## C2GaSnZr4 in P-6m2
PBEsol results
DOS near EF (about ±0.2 eV): 0.301 states/eV per atom
Hill shear modulus: 95.75 GPa
VRH Young's modulus: 233.9 GPa
C11: 272.4 GPa
C12: 75.64 GPa
C13: 79.07 GPa

## AuKO2Rb4Te in P4/mmm
OFR2 results
enthalpy of formation: -1.09 eV per atom

## Cl2HLa in R3m, neutral V_Cl (site 2 of 2), 28-atom supercell, referenced to the pure elements
HSE06+D3(BJ) results
remark: doubtful: it includes the strain energy of another functional's geometry
defect formation energy: 4.68 eV

## Ag5Cu3Pd in Imm2
r2SCAN results
avg. distance from Ag to its 12 NNs: 2.790 angstrom

## fergusonite YNbO4 in C2/c, Bi substituting for Y, 1 in 4
evGW@r2SCAN results
calculated widest band gap in the vicinity of the Fermi level: 5.038 eV
calculated HOMO-LUMO gap: 5.038 eV
measured: undoped YNbO4 (C2/c): optical gap 4.4 eV (luminescence excitation spectrum)

## NbO6Pb2Ti in Fm-3m, Al_Pb, site fraction 1/8
PBEsol results
DOS near EF (about ±0.4 eV): 0.204 states/eV per atom

## Ga2NiRhSr in I-4m2, Pt_Rh, site fraction 1/5
r2SCAN results
energy of substitution: -0.33 eV

## ScCuSe2 in P-3m1
r2SCANh results
calculated bandgap: 0.96 eV